First-principles data

(100)-oriented orthorhombic DyAlO3 surface
functional: DFT (r2SCAN)
γ_surf: 1.7 J/m2

HfTi2Sb (space group P42/mmc, #131)
functional: DFT (r2SCAN)
elastic shear modulus: 54 GPa
E: 139 GPa

Cu2HgIn2S5 (space group C2, #5)
functional: DFT (r2SCAN)
density: 5.39 g/cm^3
energy above the lowest-energy combination of other phases: 13 meV/atom
cohesive energy (E_coh): 3.33 eV per atom

LaRh6Ge4 (space group P-6m2, #187)
functional: phonons alone in r²SCAN, at 300 K
r2SCAN electron mean free path at 300 K, including any spin-orbit correction: 9.3 nm
resistivity due to electron-phonon scattering at 300 K: 27.72 uOhm cm

N-phase NaNbO3
functional: Meep, on r²SCAN with the gap of HSE06
efficiency of one zone of a flat lens at a wavelength of 532 nm: 38.4 %

Zn2TiON2 (space group P21, #4)
functional: TASK
excess of the minimum direct energy gap over E_g (DFT, TASK functional): 0.23 eV

La2ZnO4 (space group Pnma, #62)
functional: derived from AMSET without the carriers' screening of phonons (r²SCAN's bands fitted to HSE06's, with spin-orbit coupling), and from the phonons' Boltzmann equation (r²SCAN)
peak n-type ZT at 900 K with the lattice thermal conductivity scaled from 300 K: 0.095

Ba2CuO2Cl (space group R-3m), (10-17) surface
functional: DFT (r2SCAN)
γ_surf: 0.5 J/m2

La2PtSi2 (space group C2/m, #12)
functional: DFT (r2SCAN)
remark: the magnetic order is undecided
absolute spin polarisation at the Fermi level: 49 %
energetic preference for ferromagnetism over the lowest-lying alternative ordering: 3.2 meV per magnetic atom

ordered Zr0.5Ti0.5Te2 (space group P2/m, #10)
functional: r²SCAN+rVV10
elastic shear modulus: 20 GPa
E: 49 GPa

Sr2Ti3O8 (space group Cmmm, #65)
functional: r²SCANh
atomic volume: 12 Å^3/atom

SrY4GeTe5 (space group C2/m, #12)
functional: hybrid DFT (HSE06)
computed direct band gap: 0.78 eV
density: 5.29 g/cm^3

half-Heusler ScPtSb (space group F-43m, #216)
functional: r²SCAN+rVV10
magnetic moment per atom: 0.0 μB/atom

Cu2InGaO4 (space group P-3m1)
functional: hybrid DFT (HSE06)
atomic volume: 12 Å^3/atom

Zn3In2Te6 (space group R3, #146)
functional: Boltzmann equation in the hybrid HSE06
fractional contribution of the wave-like channel to κ_ph at T = 300 K (BTE, HSE06 force constants): 2.19 %
ratio of largest to smallest principal lattice thermal conductivity at 300 K from the phonon Boltzmann equation at the HSE06 level: 1.09
lattice thermal conductivity along the least conductive direction at 300 K (BTE, HSE06): 2.90 W/(m K)
phonon ⟨Γ/ω⟩ at 300 K (HSE06, BTE): 1.55 %
average lattice thermal conductivity at 300 K (HSE06): 2.98 W/(m K)

Ag5Te4 (space group I4/m), (110) surface
functional: r²SCAN+rVV10
γ_surf: 0.3 J/m2

Hg3Se2S (space group Cc, #9)
functional: Meep, on r²SCAN+rVV10
polarization extinction ratio (PER) of the wire grid at 365 nm: 14.2 dB
wire-grid polarizer transmittance at 365 nm: 69 %

Ti4GeC3 MAX phase
functional: DFT (r2SCAN)
bulk modulus B: 201 GPa

CaBi2 (space group Cmcm, #63)
functional: DFT-PBEsol
magnetic moment per atom: 0.0 μB/atom

Pb2P2Se6 (space group P21/c, #14)
functional: r²SCAN+rVV10
density: 6.06 g/cm^3
energy above the lowest-energy combination of other phases: -112 meV/atom
cohesive energy (E_coh): 3.37 eV per atom
lab value: density 6.14 g/cm³

ScMoGe (space group Pnma)
functional: DFT (r2SCAN)
elastic shear modulus: 85 GPa
E: 213 GPa

Ti3AuN (space group Cmcm, #63)
functional: DFT (r2SCAN)
computed energy gap: 0.0 eV

MgGa2SiN4 (space group Pmn21, #31)
functional: DFT (r2SCAN)
E_f: -1.0 eV per atom

MoSn2 (space group P6222, #180)
functional: vdW-DF-cx
magnetic moment per atom: 0.0 μB/atom

Hf5Sn3B (space group P63/mcm, #193)
functional: DFT (r2SCAN)
computed energy gap: 0.0 eV

Ag2CdSnSe3S (space group Cm)
functional: DFT (r2SCAN)
atomic volume: 27 Å^3/atom

NaLi6Cu6 (space group Immm, #71)
functional: DFT (r2SCAN)
spectral width of the hyperbolic region: 0.00 eV
chroma C*: 11
L* value: 84
colour coordinate a*: 8
colour coordinate b*: 7
lowest principal plasma energy: 4.35 eV

Ba3Sc(CO3)F7 (space group Cmcm, #63)
functional: AMSET without the carriers' screening of phonons (r²SCAN's bands fitted to HSE06's, with spin-orbit coupling)
ratio of POP to total scattering rate for holes in the pristine crystal at T = 900 K: 81 %
AMSET p-type PF_best/PF_worst at 900 K and the optimal doping for the best axis: 20.3
maximum p-type power factor along the best axis at 900 K from AMSET: 0.1 μW/(cm K²)
electrical conductivity σ computed with AMSET for 10¹⁹ cm⁻³ hole doping at 900 K: 0.00 S/cm
AMSET-calculated mobility at 900 K for a hole concentration of 10¹⁹ cm⁻³: 0.0 cm2/V·s

LaAg10Zn2 (space group Fmmm, #69)
functional: DFT (r2SCAN)
E_f: -0.1 eV per atom

SrZrO3 (space group Pnma)
functional: the Bethe-Salpeter equation for an X-ray absorption spectrum (on r²SCAN's bands)
remark: at one of O's 2 sites
O K-edge XANES first-peak cross section (BSE): 2.26 Mb

Ni2Mn3O8 (space group Pmn21)
functional: r²SCAN+U
magnetic moment per atom: 0.4 μB/atom

Sc2TiN3 (space group I4/mmm)
functional: DFT (r2SCAN)
lowest principal plasma energy: 4.96 eV
plasma frequency anisotropy ω_p,mid/ω_p,max along the principal axes: 1
planar-surface α_s: 55 %
luminous transmittance in daylight (10 nm film): 70 %
plasmonic FOM (−Re ε/Im ε) at 633 nm: 0.00
reflectivity R(λ = 633 nm): 12 %